Computed values

As₃Ca₂Li₈P [Pm] by HSE06 (remark: doubtful: it includes the strain energy of another functional's geometry) -> energy of mixing from CaLi4P2 and CaLi4As2 in the R-3m structure 1.986 meV/atom
Ca2Li8AsP3 [Pm] by HSE06 (remark: doubtful: it includes the strain energy of another functional's geometry) -> energy of mixing from CaLi4P2 and CaLi4As2 in the R-3m structure 2.010 meV/atom